Computed values

r2SCAN+rVV10//rev-vdW-DF2 gives the bond scission of adsorbed AlH2F that gives AlHF* and H* on molybdenum (110) (remark: the same calculation in rev-vdW-DF2 missed its lab check) an activation barrier from the adsorbed reactant of 0.01 eV and an energy of the transition state relative to the gas-phase reactant of -3.37 eV.